Computed values

With PBEsol, we obtain for BeO with the sodium chloride structure (stress-free, space group Fm-3m, pseudocubic axes a ≤ b ≤ c) (remark: the same calculation in PBEsol on the r2SCAN+rVV10 structure missed its lab check; the rock-salt cell is probably only metastable) an ε∞,aa of 3.71, a bb component of the electronic dielectric tensor of 3.71 and a high-frequency dielectric constant along c of 3.71. With PBEsol on r2SCAN+rVV10 geometries, we obtain for anatase TiO2 with 1 Sn for Ti in 8 formula units ((001) film at 0% biaxial strain, space group P-42m, the ideal anatase cell's axes a ≤ b) (remark: this method missed its lab check) an ε∞,aa of 6.40, a bb component of the electronic dielectric tensor of 6.40 and a high-frequency dielectric constant along c of 5.94. With PBEsol, we obtain for a perovskite SrTiO3 supercell of 8 formula units with 1 Ti replaced by Y and another 1 by Nb (zero-stress geometry in P1, lowest-energy atomic arrangement found, axes chosen so that apc ≤ bpc ≤ cpc) (remark: the same calculation in PBEsol on the r2SCAN+rVV10 structure missed its lab check) an ε∞,aa of 5.44, a bb component of the electronic dielectric tensor of 5.44 and a high-frequency dielectric constant along c of 5.32. With PBEsol on r2SCAN+rVV10 geometries, we obtain for a superlattice built from repeated rutile TiO2/HfO2 (001) bilayers (cation planes per layer: 3 and 3 alternating, stress: 0, space group: Pm, axes: ideal rutile cell, a ≤ b) (remark: this method missed its lab check; functionals give different space groups) an ε∞,aa of 5.76, a bb component of the electronic dielectric tensor of 5.70 and a high-frequency dielectric constant along c of 6.52. Calculations on an anatase cell of 16 TiO2 units in which yttrium replaces 1 of the titanium atoms and fluorine replaces 1 of the oxygen atoms (most stable configuration found, fully relaxed, Pm symmetry, ideal anatase axes, a ≤ b) with PBEsol (remark: the same calculation in PBEsol on the r2SCAN+rVV10 structure missed its lab check) yield an ε∞,aa of 6.29, a bb component of the electronic dielectric tensor of 6.47 and a high-frequency dielectric constant along c of 5.93. With LDA, we obtain for rutile TiO2 with 1 Er for Ti and 1 Ta for Ti in 8 formula units (lowest arrangement found, stress-free, space group Cm, the ideal rutile cell's axes a ≤ b) (remark: the same calculation in PBEsol on the r2SCAN+rVV10 structure missed its lab check) an ε∞,aa of 6.41, a bb component of the electronic dielectric tensor of 6.41 and a high-frequency dielectric constant along c of 7.41. Calculations on rutile-type TiO2 with 2 substitutional Al on the Ti sublattice and 1 vacancy on the O sublattice per 8-formula-unit cell ((101) film with 50% of its lattice mismatch to IrO2 taken up as strain, most stable arrangement identified, space group P1, axes as in ideal rutile) with LDA (remark: the same calculation in PBEsol on the r2SCAN+rVV10 structure missed its lab check) yield an ε∞,aa of 5.67, a bb component of the electronic dielectric tensor of 5.61 and a high-frequency dielectric constant along c of 6.56. Calculations on perovskite-type SrTiO3 in which calcium replaces 6 of the strontium atoms in 8 formula units (single quasirandom supercell, fully relaxed at zero pressure, P42mc phase, pseudocubic lattice parameters a ≤ b ≤ c) with LDA (remark: the same calculation in PBEsol on the r2SCAN+rVV10 structure missed its lab check) yield an ε∞,aa of 6.14, a bb component of the electronic dielectric tensor of 6.14 and a high-frequency dielectric constant along c of 5.83. Calculations on SrSnO3 (perovskite) ((111) film at 0% biaxial strain, space group Pnma, pseudocubic axes a ≤ b ≤ c) with PBEsol on r2SCAN+rVV10 geometries (remark: this method missed its lab check) yield an ε∞,aa of 4.43, a bb component of the electronic dielectric tensor of 4.44 and a high-frequency dielectric constant along c of 4.44. With PBEsol, we obtain for perovskite-type SrTiO3 in which barium replaces 1 of the strontium atoms in 4 formula units ((001) film clamped to the lattice of SrRuO3, space group Pm, pseudocubic axes a ≤ b) (remark: the same calculation in PBEsol on the r2SCAN+rVV10 structure missed its lab check; for one orientation of the dopants) an ε∞,aa of 6.28, a bb component of the electronic dielectric tensor of 6.28 and a high-frequency dielectric constant along c of 5.97. With PBEsol on r2SCAN+rVV10 geometries, we obtain for a superlattice of alternating (001) layers of anatase TiO2 and GeO2 (1/1 periodicity in cation planes, stress-free I-4m2 structure, ideal anatase frame with a ≤ b) (remark: this method missed its lab check) an ε∞,aa of 5.29, a bb component of the electronic dielectric tensor of 5.29 and a high-frequency dielectric constant along c of 5.36. With PBEsol, we obtain for rock-salt MgO with 12 Be for Mg in 16 formula units (lowest arrangement found, stress-free, space group I4132, pseudocubic axes a ≤ b ≤ c) (remark: the same calculation in PBEsol on the r2SCAN+rVV10 structure missed its lab check; the rock-salt cell is probably only metastable; the structure is a saddle, not a minimum) an ε∞,aa of 3.60, a bb component of the electronic dielectric tensor of 3.60 and a high-frequency dielectric constant along c of 3.60. Calculations on the anatase polymorph of TiO2 with substitution of 1 Ti by V and 1 O by N in every 8 formula units (energetically most favorable arrangement found, no external stress, Cm space group, axes of the anatase parent cell with a ≤ b) with PBEsol (remark: the same calculation in PBEsol on the r2SCAN+rVV10 structure missed its lab check) yield an ε∞,aa of 7.20, a bb component of the electronic dielectric tensor of 7.01 and a high-frequency dielectric constant along c of 6.60. Calculations on perovskite BaSnO3 ((001) film at +3% biaxial strain, space group Fmmm, pseudocubic axes a ≤ b) with PBEsol on r2SCAN+rVV10 geometries (remark: this method missed its lab check; its symmetry isn't settled) yield an ε∞,aa of 5.43, a bb component of the electronic dielectric tensor of 5.40 and a high-frequency dielectric constant along c of 5.27. Calculations on rock-salt MgO ((111) film at -2% biaxial strain, space group R-3m, pseudocubic axes a ≤ b ≤ c) with PBEsol (remark: the same calculation in PBEsol on the r2SCAN+rVV10 structure missed its lab check) yield an ε∞,aa of 3.14, a bb component of the electronic dielectric tensor of 3.14 and a high-frequency dielectric constant along c of 3.14. Calculations on La-doped anatase TiO2 with 2 La substituting for Ti and 1 oxygen vacancy per 16 formula units (lowest in energy of the arrangements tried, cell shape and volume relaxed, space group P1, parent anatase cell axes with a ≤ b) with PBEsol on r2SCAN+rVV10 geometries (remark: this method missed its lab check; the anatase cell is partly reconstructed; functionals give different space groups) yield an ε∞,aa of 6.42, a bb component of the electronic dielectric tensor of 6.04 and a high-frequency dielectric constant along c of 5.80. Calculations on RP Ba2ZrO4 (fully relaxed, space group P42/ncm, axes of the ideal Ruddlesden-Popper cell with a ≤ b) with PBEsol (remark: the same calculation in PBEsol on the r2SCAN+rVV10 structure missed its lab check; functionals give different space groups) yield an ε∞,aa of 4.52, a bb component of the electronic dielectric tensor of 4.52 and a high-frequency dielectric constant along c of 4.65. Calculations on perovskite LaLuO3 ((001) film at -3% biaxial strain, space group P21/m, pseudocubic axes a ≤ b) with PBEsol (remark: the same calculation in PBEsol on the r2SCAN+rVV10 structure missed its lab check) yield an ε∞,aa of 4.73, a bb component of the electronic dielectric tensor of 4.53 and a high-frequency dielectric constant along c of 4.79. With PBEsol, we obtain for BaTiO3 (perovskite) (film orientation: (001), in-plane lattice: clamped to SrRuO3, space group: P4mm, axes: pseudocubic with a ≤ b) (remark: the same calculation in PBEsol on the r2SCAN+rVV10 structure missed its lab check) an ε∞,aa of 6.32, a bb component of the electronic dielectric tensor of 6.32 and a high-frequency dielectric constant along c of 5.42. Calculations on rutile-type TiO2 with 1 substitutional Mg on the Ti sublattice and 1 vacancy on the O sublattice per 12-formula-unit cell (zero-stress geometry in Pm, lowest-energy atomic arrangement found, directions of the perfect rutile cell, taking a ≤ b) with PBEsol on r2SCAN+rVV10 geometries (remark: this method missed its lab check) yield an ε∞,aa of 6.47, a bb component of the electronic dielectric tensor of 6.47 and a high-frequency dielectric constant along c of 7.57. With PBEsol, we obtain for rutile TiO2 with 2 La for Ti and 1 O vacancy in 8 formula units (lowest arrangement found, (110) film at -2% biaxial strain, space group P1, the ideal rutile cell's axes a ≤ b) (remark: the same calculation in PBEsol on the r2SCAN+rVV10 structure missed its lab check; the rutile cell is probably only metastable; the rutile cell is partly reconstructed; for one orientation of the dopants) an ε∞,aa of 5.00, a bb component of the electronic dielectric tensor of 5.04 and a high-frequency dielectric constant along c of 5.41. Calculations on rutile TiO2 codoped with 2 Ta_Ti and 2 N_O per 8 f.u. (energetically most favorable arrangement found, stress-free (P1), referred to the ideal rutile cell with a ≤ b) with LDA (remark: the same calculation in PBEsol on the r2SCAN+rVV10 structure missed its lab check) yield an ε∞,aa of 7.67, a bb component of the electronic dielectric tensor of 7.65 and a high-frequency dielectric constant along c of 9.07. With PBEsol on r2SCAN+rVV10 geometries, we obtain for a (100) superlattice of rutile TiO2 and SnO2 (2 and 1 cation planes in turn, stress-free, space group Pnn2, the ideal rutile cell's axes) (remark: this method missed its lab check; the rutile cell can't hold a distortion that may lower it) an ε∞,aa of 5.88, a bb component of the electronic dielectric tensor of 6.03 and a high-frequency dielectric constant along c of 7.06. Calculations on a rutile TiO2 supercell (8 formula units) with 2 Al and 1 Mo substituting for Ti atoms (lowest-energy configuration found, zero stress, space group Imm2, ideal rutile axes a ≤ b) with PBEsol on r2SCAN+rVV10 geometries (remark: this method missed its lab check) yield an ε∞,aa of 6.04, a bb component of the electronic dielectric tensor of 6.04 and a high-frequency dielectric constant along c of 6.88. Calculations on rutile TiO2 with 3 Ti replaced by Zr in a supercell of 8 formula units (single SQS, zero stress, space group Cm, ideal rutile axes with a ≤ b) with PBEsol on r2SCAN+rVV10 geometries (remark: this method missed its lab check) yield an ε∞,aa of 6.15, a bb component of the electronic dielectric tensor of 6.11 and a high-frequency dielectric constant along c of 7.22. Calculations on Be-substituted rocksalt MgO (4 Be_Mg per 16-f.u. cell) (1 SQS cell, (111) film, biax. strain 0%, sp. gr. P1, apc ≤ bpc ≤ cpc) with PBEsol (remark: the same calculation in PBEsol on the r2SCAN+rVV10 structure missed its lab check; for one orientation of the dopants) yield an ε∞,aa of 3.19, a bb component of the electronic dielectric tensor of 3.20 and a high-frequency dielectric constant along c of 3.19. Calculations on rutile TiO2 codoped with 1 Sr_Ti and 2 F_O per 16 f.u. (energetically most favorable arrangement found, stress-free (P1), referred to the ideal rutile cell with a ≤ b) with LDA (remark: the same calculation in PBEsol on the r2SCAN+rVV10 structure missed its lab check; the rutile cell can't hold a distortion that may lower it) yield an ε∞,aa of 6.64, a bb component of the electronic dielectric tensor of 6.60 and a high-frequency dielectric constant along c of 7.68. Calculations on an anatase TiO2 supercell of 12 formula units containing 3 substitutional Ga (Ti site) and 1 interstitial Ga (lowest in energy of the arrangements tried, cell shape and volume relaxed, space group P1, parent anatase cell axes with a ≤ b) with LDA (remark: the same calculation in PBEsol on the r2SCAN+rVV10 structure missed its lab check) yield an ε∞,aa of 5.85, a bb component of the electronic dielectric tensor of 5.83 and a high-frequency dielectric constant along c of 5.54. With LDA, we obtain for rutile-type TiO2 with 2 substitutional Sc on the Ti sublattice and 1 vacancy on the O sublattice per 8-formula-unit cell (most stable configuration found, (110)-oriented film, +2% in-plane biaxial strain, Imm2 symmetry, axes of the ideal rutile cell (a ≤ b)) (remark: the same calculation in PBEsol on the r2SCAN+rVV10 structure missed its lab check; for one orientation of the dopants) an ε∞,aa of 6.02, a bb component of the electronic dielectric tensor of 6.02 and a high-frequency dielectric constant along c of 6.69. With PBEsol, we obtain for a rutile TiO2 supercell (8 formula units) with 2 Ga and 2 Ta substituting for Ti atoms (most stable configuration found, cell and ions fully relaxed, Cm symmetry, ideal rutile axes (a ≤ b)) (remark: the same calculation in PBEsol on the r2SCAN+rVV10 structure missed its lab check) an ε∞,aa of 5.95, a bb component of the electronic dielectric tensor of 5.95 and a high-frequency dielectric constant along c of 6.76. Calculations on N/F co-substituted anatase TiO2 with 1 N and 1 F on the O sublattice per 16 f.u. (stress-free orthorhombic cell (Pmm2), most stable ordering examined, axes of the anatase prototype with a ≤ b) with LDA (remark: the same calculation in PBEsol on the r2SCAN+rVV10 structure missed its lab check) yield an ε∞,aa of 6.85, a bb component of the electronic dielectric tensor of 6.83 and a high-frequency dielectric constant along c of 6.30. With r2SCAN+rVV10, we obtain for Ruddlesden-Popper Sr3Ti2O7 with 2 Ti replaced by Zr per 2 formula units (lowest arrangement found, stress-free, space group P21/m, the ideal Ruddlesden-Popper cell's axes a ≤ b) (remark: not checked against measurements; its symmetry isn't settled; from finite fields, so perhaps 2-3% low) an ε∞,aa of 4.42, a bb component of the electronic dielectric tensor of 4.42 and a high-frequency dielectric constant along c of 4.36.